Simulation summary

crystal; symmetry; case; functional; ²³Na NQCC [MHz]; asymmetry parameter of the electric-field-gradient (EFG) tensor; net spin within the atom's Voronoi cell [electrons]
quartz (SiO₂); P3₂21; (Sn_Si + Naᵢ) complex, charge 0, spin 1/2, about C1 symmetry, nucleus: Na with 6 O at 2.19 to 2.42 Å, part of the defect, 2.89 Å from the atom with the most spin; HSE; -3.77; 0.37; 0.000